Calculated properties

Formula	Space group	System	Theory	Remark	Result
bare WC(0001), ending in W	-	inhibitor layer of aniline (bound by aniline → C6H6N* + ½ H2), 0.88 nm² cell	RPBE//r²SCAN+rVV10	r2SCAN+rVV10 missed its lab check on layers' densities and losses; another form of the layer is likelier	saturation packing density, limited by available sites or by a loss of over 2.0 eV in energy gain relative to the first molecule 3.4 molecules per nm²
wurtzite GaN	P6<sub>3</sub>mc, no. 186	Pt<sub>i</sub> defect, ground-state structure at each charge state q	r²SCAN	not checked against measurements	charge-state transition level (+/0) referenced to the VBM 0.74 eV; pressure dependence of the (+1/0) level above E<sub>V</sub>, d(E<sub>T</sub> − E<sub>V</sub>)/dP -3 meV/GPa; pressure coefficient of the (+1/0) transition level relative to the conduction band, as depth below the CBM 38 meV/GPa
tetragonal BaTiO<sub>3</sub>(001) thin film (space group P4mm) with platinum (001) top and bottom electrodes shorted together	-	17 cation planes thick, ending in TiO2, fcc Pt strained to fit the film, abrupt single-domain model, at the interface that the polarization points toward	r²SCAN+rVV10	not checked against measurements	distance between the film's outermost cation plane and the first electrode plane 2.01 angstrom; out-of-plane buckling of the electrode's atomic layer adjacent to the film 0.00 angstrom; σ<sub>Bader</sub> (electrode half next to the interface) -0.31 e/nm²; mean QTAIM charge of the outermost O atoms in the film -1.15 e; height of the film's outermost O atom relative to its last cation plane -0.13 angstrom
gas-phase dissociative ionization e⁻ + GeMeBr3 → GeBr3 + CH3⁺ + 2 e⁻	-	-	r²SCAN-D4//ωB97X-D3(BJ)	not checked against measurements	thermodynamic threshold (T = 0 K) 13.03 eV
wurtzite GaN with Lu on 50% of the cation sites	-	stress-free, one quasi-random Ga24Lu24N48 cell	GGA-PBEsol	not checked against measurements	√(C<sub>33</sub>^D/ρ) 4.88 km s⁻¹
pristine p(2×2)-reconstructed Si(100) with buckled dimers	-	C atom (bonded to 3 H and C; C-C 1.53 Å; one of 2 alike) of intact adsorbed GaEt3, coverage = 0.85/nm2	HSE06 ΔSCF on r²SCAN+rVV10 geometries	not checked against measurements; at best metastable, as a reacted form is lower	ΔE<sub>B</sub>(C 1s) relative to C bound to 3 H and C in the free Ga(C2H5)3 molecule -1.44 eV
amorphous HfO<sub>2</sub> film surface with an areal OH density of 6.7/nm²	-	reaction O-H* + MoO2Cl2 → O-MoO2Cl* + HCl at a full inhibitor layer of butylphosphonic acid (bound by BuPO3H2 + OH* → PC4H10O3* + H2O; 3.3 per nm²), at a gas pressure of 10 Pa, in a 1.19 nm² simulation cell	transition-state theory on ωB97M-V//r²SCAN+rVV10	not checked against measurements; one patch of a glass that a learned potential made; with estimated vibrations	log10 of the net rate per site in s⁻¹ at 250 °C, ignoring competing reactions -1.1; log10 of the net rate per site in s⁻¹ at 400 °C, ignoring competing reactions -1.0; log10 of the net rate per site in s⁻¹ at 550 °C, ignoring competing reactions -0.9
tetragonal (P42/nmc) ZrO2 with Mo on 12.5% of the cation sites and compensating vacancies on 6.25% of the cation sites	-	stress-free, one quasi-random Zr26Mo4O64 cell	r²SCAN	the same calculation in r2SCAN+rVV10 missed its lab check; the tetragonal cell is distorted, and is tetragonal only on average	ε<sub>r</sub>^S (static, mean) 34.0; minimum principal value of the static relative permittivity tensor at fixed strain 26.2; intermediate principal static dielectric constant at constant strain 34.6; highest principal static relative permittivity at constant strain 41.1
gas-phase reaction Co(MeCp)(C2H4)2 + H2 → CoH(C2H4)2 + MeCpH	-	-	PBE0-D3(BJ)	not checked against measurements; a ground state's spin is unsure	ΔrH(298 K) 128.8 kJ mol⁻¹; reaction entropy at 298 K and 1 bar 107 J/(mol K)
the reaction SiH2CH3* → CH3* + SiH2* on Si-terminated Mo3Si(110)	-	-	rev-vdW-DF2	-	C-Si bond length in the transition state (breaking bond) 2.21 angstrom; ν<sub>imag</sub> of the transition state (magnitude, slab frozen) 255 cm-1; net Bader charge of the adsorbate at the transition state -0.46 e; ΔZPE‡ (forward) -0.02 eV
Cu3Au-type VIr<sub>3</sub>	-	relaxed using the r2SCAN functional	HSE06 + Boltzmann transport with a constant mean free path	not checked against measurements	orbital magnetoresistance with the field perpendicular to the current (three-axis average, field × mean free path = 100 T nm) 0.51 %; orbital magnetoresistance with the field perpendicular to the current (three-axis average, field × mean free path = 1000 T nm) 26 %; longitudinal Lorentz-force magnetoresistance Δρ/ρ<sub>0</sub> (three-axis mean, B × mean free path = 100 T nm) 0.079 %; longitudinal Lorentz-force magnetoresistance Δρ/ρ<sub>0</sub> (three-axis mean, B × mean free path = 1000 T nm) 2.1 %
Nb<sub>2</sub>N	P-31m, no. 162	diffusion of interstitial H, at the highest-energy saddle point for 3D diffusion, H coordinated by 4 Nb and 3 N	r²SCAN	rough, from a coarse k-mesh	Ω<sub>rel</sub> 2.4 Å³
oxygen vacancy with incorporated hydrogen near the interface between amorphous HfO<sub>2</sub> and the amorphous In<sub>3</sub>GaZn<sub>2</sub>O<sub>8</sub> beneath it	-	z = 6.4 Å into amorphous In<sub>3</sub>GaZn<sub>2</sub>O<sub>8</sub>, with z = 0 at interface 1	HSE	one site in one model; the passivant doesn't stay bonded at the defect	total spin magnetization in charge state +3 0.00 μB; shortest bond length of the H atom, to O, charge state +3 0.997 angstrom; Q(H) from IAO analysis, charge state +3 0.37 e
aqueous Sn(OH)<sub>3</sub>-OSn(OH)<sub>3</sub> + OH⁻ reaction (Sn–O cleavage, SnO<sub>2</sub> cluster model)	-	hydrolysis reaction, 4 additional explicit waters, etchant concentration 1 mol/L	ωB97M-V/SMD//B3LYP-D4	this method missed its lab check; includes the metal's uptake of water; the metal may hold too few waters; forms with a further bridge, which can be much lower, were left out	reactant complex (RC) electronic energy relative to infinitely separated reactants -231.4 kJ mol⁻¹; electronic barrier to Sn–O bond scission measured from the separated reactants -189.7 kJ mol⁻¹; ΔE<sub>elec</sub> of the product complex vs. separated reactants -195.8 kJ mol⁻¹
gas-phase reaction Ir(acac)3 → Ir(acac)2(CH3) + CH3C(O)CHCO	-	acac: acetylacetonate	r²SCAN-D4//PBE0-D3(BJ)	not checked against measurements	heat of reaction, ΔH, at 298 K 224.9 kJ mol⁻¹
Ta(CH3NCH2)(N(CH3)2)4 adsorbed on Si-terminated TaSi2(10-12)	-	-	rev-vdW-DF2	-	longest C-N bond length in the adsorbate 1.49 angstrom
amorphous indium gallium zinc oxide with an atomic ratio of In:Ga:Zn = 1:2:1	-	Ga atom (neighbours O at 1.80, 1.86 and 1.88 Å; H at 1.61 Å; nearest metal In at 3.02 Å; 1.61 Å from the defect) at an O vacancy holding one H (charge 0; as H on metal; the missing O was bonded to 1 In and 2 Ga; nearest metals Ga at 1.9 Å, In at 2.6 Å, Ga at 2.7 Å, In at 3.0 Å and In at 3.6 Å)	LAK on r²SCAN geometries	not checked against measurements; a learned potential made the glass; the isotropic part lacks core polarization; this form is never the stable one in HSE06	Ga-69 isotropic HFCC 248 MHz; gallium-69 principal hyperfine value of least magnitude 237 MHz; ⁶⁹Ga hyperfine principal value (intermediate in magnitude) 238 MHz; largest-magnitude principal value of the ⁶⁹Ga hyperfine tensor 270 MHz
near-interface C_Si in SiO<sub>2</sub>/4H-SiC (polar faces)	-	depth 5.8 Å in 4H-SiC from interface 1, Si-face (0001) 4H-SiC/SiO<sub>2</sub>, 4-fold C-coordinated site	TASK	one site in one model; one charge is only metastable; the same calculation in HSE06 missed its lab check	Fermi level above the 4H-SiC VBM at which charge states +1 and 0 have equal formation energy -0.38 eV
O-site F dopant in amorphous InGaZnO (In/Ga/Zn = 1/3/6)	-	in place of an O atom that was bonded to four Zn atoms at 1.93, 1.98, 2.00 and 2.11 Å	HISS	a learned potential made the glass; not checked against measurements; one site in one model	incorporation energy of ½F<sub>2</sub> into the O vacancy (initial charge 0, final charge +1, Fermi energy at the CBM, negative if exothermic) -4.33 eV; incorporation energy of ½F<sub>2</sub> into the O vacancy (initial charge +2, final charge +1, Fermi energy at the CBM, negative if exothermic) -6.12 eV
an O vacancy in amorphous Ga-Zn oxide (Ga:Zn = 5:1)	-	174-atom sample no. 1	HSE06 (relaxed in HSE06)	a learned potential made the glass; not checked against measurements; the RPA puts such levels lower in energy; corrected for the glass's own relaxation	E<sub>C</sub> − ε(+2/0) with each charge state at its lowest-energy site 0.27 eV
layer of N,N'-dimethylacetamidinate adsorbed on Ni(111)	-	1.32 nm² cell, Me-amd: N,N'-dimethylacetamidinate	optB88-vdW//rev-vdW-DF2	not checked against measurements	average formation energy per adsorbate at a coverage of 0.8 nm⁻², relative to gas-phase CH<sub>4</sub>, NH<sub>3</sub> and H<sub>2</sub> 3.00 eV; average formation energy per adsorbate at a coverage of 1.5 nm⁻², relative to gas-phase CH<sub>4</sub>, NH<sub>3</sub> and H<sub>2</sub> 3.04 eV; average formation energy per adsorbate at a coverage of 2.3 nm⁻², relative to gas-phase CH<sub>4</sub>, NH<sub>3</sub> and H<sub>2</sub> 3.08 eV; average formation energy per adsorbate at a coverage of 3.0 nm⁻², relative to gas-phase CH<sub>4</sub>, NH<sub>3</sub> and H<sub>2</sub> 3.07 eV; average formation energy per adsorbate at a coverage of 3.8 nm⁻², relative to gas-phase CH<sub>4</sub>, NH<sub>3</sub> and H<sub>2</sub> 3.37 eV
neutral Be atom interacting with a neutral Sb atom in vacuum	-	lowest electronic state found, unrestricted calculation	scalar-relativistic Hartree-Fock	unlike r2SCAN's	difference between the numbers of majority- and minority-spin electrons at 1.8 Å 3; difference between the numbers of majority- and minority-spin electrons at 2 Å 3
Al impurity at the Sigma 11 (332) symmetric tilt boundary about [1-10] in fcc Cu	-	A = 1.20 nm² per solute	RPBE	only its sign in r2SCAN was checked against measurements	Rice-Wang embrittlement energy per solute atom, signed negative for embrittlers and positive for cohesion enhancers, solute at its lowest-energy site on either fracture surface 0.05 eV
gas-phase abstraction reaction of O atoms with SiH<sub>4</sub> to give SiH<sub>3</sub> and OH	-	-	ωB97X-D3(BJ)	a structure keeps a stray imaginary mode	entropy of activation along the spin-triplet route from free reactants at 298 K (1 bar standard state) -91.3 J/(mol K); zero-point energy contribution to the activation enthalpy relative to the separated reactants on the triplet pathway -7.7 kJ mol⁻¹